- ThNCl (space group P4/nmm), p-type carriers: HSE06 + spin-orbit coupling thermopower at 900 K for a doping level of 1e+18 cm⁻³ 797 μV/K, thermopower at 900 K for a doping level of 1e+19 cm⁻³ 599 μV/K, thermopower at 900 K for a doping level of 1e+20 cm⁻³ 401 μV/K, thermopower at 900 K for a doping level of 1e+21 cm⁻³ 204 μV/K
- Li6O(PO4)Cl (space group F-43m), electrons: r2SCAN + spin-orbit coupling thermopower at 900 K for a doping level of 1e+18 cm⁻³ -568 μV/K, thermopower at 900 K for a doping level of 1e+19 cm⁻³ -370 μV/K, thermopower at 900 K for a doping level of 1e+20 cm⁻³ -184 μV/K
- Cd3TeO6 (space group R-3), conduction-band electrons: r2SCAN + spin-orbit coupling thermopower at 900 K for a doping level of 1e+18 cm⁻³ -458 μV/K, thermopower at 900 K for a doping level of 1e+19 cm⁻³ -264 μV/K, thermopower at 900 K for a doping level of 1e+20 cm⁻³ -102 μV/K
- Sr5Ta4O15 (space group P-3m1), p-type carriers: HSE06 + spin-orbit coupling thermopower at 900 K for a doping level of 1e+18 cm⁻³ 729 μV/K, thermopower at 900 K for a doping level of 1e+19 cm⁻³ 531 μV/K, thermopower at 900 K for a doping level of 1e+20 cm⁻³ 335 μV/K, thermopower at 900 K for a doping level of 1e+21 cm⁻³ 166 μV/K
- ZnSnO2 (space group C2/m), conduction-band electrons: HSE06 + spin-orbit coupling thermopower at 900 K for a doping level of 1e+18 cm⁻³ -615 μV/K, thermopower at 900 K for a doping level of 1e+19 cm⁻³ -417 μV/K, thermopower at 900 K for a doping level of 1e+20 cm⁻³ -226 μV/K, thermopower at 900 K for a doping level of 1e+21 cm⁻³ -84 μV/K
- beta-BaP2O6, p-type carriers: HSE06 + spin-orbit coupling (remark: The holes are so heavy that they may hop rather than move in bands, which the calculation assumes) thermopower at 900 K for a doping level of 1e+18 cm⁻³ 812 μV/K, thermopower at 900 K for a doping level of 1e+19 cm⁻³ 614 μV/K, thermopower at 900 K for a doping level of 1e+20 cm⁻³ 415 μV/K, thermopower at 900 K for a doping level of 1e+21 cm⁻³ 214 μV/K
- Ba2CaPd3O6 (space group Fmmm), p-type carriers: HSE06 + spin-orbit coupling thermopower at 900 K for a doping level of 1e+18 cm⁻³ 752 μV/K, thermopower at 900 K for a doping level of 1e+19 cm⁻³ 553 μV/K, thermopower at 900 K for a doping level of 1e+20 cm⁻³ 354 μV/K, thermopower at 900 K for a doping level of 1e+21 cm⁻³ 148 μV/K
- RbHoS2 (space group R-3m), holes: HSE thermopower at 900 K for a doping level of 1e+18 cm⁻³ 713 μV/K, thermopower at 900 K for a doping level of 1e+19 cm⁻³ 515 μV/K, thermopower at 900 K for a doping level of 1e+20 cm⁻³ 319 μV/K, thermopower at 900 K for a doping level of 1e+21 cm⁻³ 148 μV/K